First-principles data

According to rVV10, a 2D form of Ge₂STe in Pmc2₁ (1 monolayer) has an electron affinity of 3.63 eV.